First-principles data

crystal  space group  functional  lattice constant a [Å]  cell length b [Å]  unit cell dimension c [Å]  mass per unit volume [g/cm3]  average distance from each atom to its closest neighbor [Å]  conventional unit-cell parameter β [degrees]
Au4N3Cl3  C2  DFT (PBEsol)  11.88  5.601  6.858  8.318  2.121  125.0